crystal; functional; shortest W–Si bond length between adsorbate and surface [Å]; maximum C-C bond length within the adsorbate [Å]
W((CH3)3CN)2(N(CH3)2)2 adsorbed on Si-terminated tetragonal WSi2(112); rev-vdW-DF2; 2.80; 1.54